DFT results

Calculations on K2O6IBr (Cm) with MACE-MPA-0 (machine-learned potential) yield a lowest ω_opt(Γ) (< 0 if imaginary) of 33.29 1/cm.

Calculations on Si2CN4 (No. 41) ((001) plane strained biaxially by +2%, remaining dimensions unchanged) with PBE yield an average distance from each atom to its closest neighbor of 1.517 Å, a d_min(Si–first shell) of 1.727 Å and a distance from silicon to the furthest atom in its first coordination sphere of 1.769 Å.

Calculations on Cu3Zn5O8 (No. 38) with LDA yield a N(E) within ~0.4 eV of E_F of 0.519 states/eV per atom.

With mBJ, we obtain for orthorhombic perovskite MgGeO3 (+3% uniaxial deformation along [001]) a hole effective mass m_h* harmonically averaged over directions of 1.998 m_0.

Calculations on WIr (No. 221) with PBE yield a computed band gap E_g of 0.00 eV.

Calculations on SiGe (No. 44) with GFN1-xTB (tight binding) yield a lowest ω_opt(Γ) (< 0 if imaginary) of 81.95 1/cm.

Calculations on a sheet of InGaSe2 (+1.6% uniaxial strain along a shortest lattice vector) with LDA (remark: doubtful) yield a CBM depth below vacuum of 4.37 eV.

With LAK, we obtain for BiRuFe2O6 (R3) a N(E) within ~0.2 eV of E_F of 0.468 states/eV per atom, a degree of spin polarisation around E_F of -99.84 % and a maximum spin magnetic moment on a single atom of 3.989 μB.

With PBEsol, we obtain for FeNiP2Br2 (No. 6) a cell parameter a of 5.276 Å, a lattice parameter b of 3.387 Å, a cell parameter along the c axis of 5.610 Å, a theoretical density of 5.580 g cm⁻³, an average distance from each atom to its closest neighbor of 2.254 Å and an interaxial angle β in the conventional cell of 93.21 deg.

Calculations on Sr2InTaO6 (No. 87) (lattice parameters set to Sr2GaTaO6 values) with PBEsol yield a low-frequency dielectric constant of 21.1.

Calculations on InGaAlP3 (No. 156) (biaxial ε_∥ = -1%, (0001) plane) with GFN1-xTB (tight binding) yield a ΔE vs. the undeformed cell of 2.130 meV atom⁻¹ and an average in-plane stress (tensile positive) of -1.466 GPa.

Calculations on In2B3As5 (Imm2) with r2SCAN+rVV10 yield a computed band gap E_g of 0.28 eV.

Calculations on L12 TaIr3 with SevenNet-0 (machine-learned potential) yield an enthalpy of formation of -0.68 eV atom⁻¹.

With GW (G0W0 from PBE), we obtain for Na2LiF3 (No. 164) ((0001) plane strained biaxially by +2%, remaining dimensions unchanged) a computed E_g (direct) of 10.55 eV.

With PBE+D3, we obtain for In2GaN2As (No. 156) (-2% uniaxial deformation along [0001]) a ΔE vs. the undeformed cell of 3.282 meV atom⁻¹ and a tension-positive uniaxial stress of -2.837 GPa.

Calculations on Ce2CdHgO6 (No. 155) (biaxial ε_∥ = +3.6%, (11-20) plane) with CHGNet 0.3.0+D3(BJ) (machine-learned potential) yield a ΔE vs. the undeformed cell of 11.41 meV atom⁻¹ and an average in-plane stress (tensile positive) of 3.317 GPa.

Calculations on InCuO (No. 67) (under 15 GPa) with LAK yield a N(E) within ~0.4 eV of E_F of 0.241 states/eV per atom.

Calculations on Cu2Cr2PAs (No. 99) (+3.6% shear, axes [110] and [001]) with PBEsol yield a magnetic moment per atom of 0.03 Bohr magnetons per atom.

Calculations on Hf6AlSiC4 (P-6m2) with PBE yield a theoretical density of 10.84 g cm⁻³, an average distance from each atom to its closest neighbor of 2.373 Å, a cell parameter a of 3.294 Å, a cell parameter along the c axis of 19.14 Å and a mean radius of the first coordination shell around the hafnium site of 2.296 Å.

With LDA, we obtain for Nb2Cr2CN (No. 99) (biaxial ε_∥ = -0.75%, (001) plane) a N(E) within ~0.2 eV of E_F of 0.395 states/eV per atom, a ΔE vs. the undeformed cell of 2.762 meV atom⁻¹ and an average in-plane stress (tensile positive) of -5.666 GPa.

With r2SCAN, we obtain for Pb10S9Se (No. 12) (+4.5% uniaxial deformation along [001]) a cell parameter a of 30.21 Å, a lattice parameter b of 4.137 Å, a cell parameter along the c axis of 8.857 Å, a theoretical density of 7.398 g cm⁻³ and a mean transverse normal strain of -1.362 %.

Calculations on ilmenite NiTiO3 (R-3) (+1.2% uniaxial strain along [1-100]) with PBE yield a mean transverse normal strain of -0.404 %.

With GFN1-xTB (tight binding), we obtain for GeSi4 (R3m) (+2% biaxial strain in the (10-10) plane) a ΔE vs. the undeformed cell of 8.608 meV atom⁻¹ and an average in-plane stress (tensile positive) of 2.978 GPa.

Calculations on InH3 (P-3m1) (at 12 GPa) with PBEsol yield a cell volume per atom of 9.2 Å³/atom.